Simulation summary

Cd2Si2PSbAs2 in C2, +1% uniaxial strain along [010] by PBEsol (remark: without LO-TO splitting) → maximum zone-center phonon frequency (no LO-TO splitting) 445 cm^-1
Cd2SnGeN4 in I-4 by r²SCAN → CBM effective mass 0.07 m_0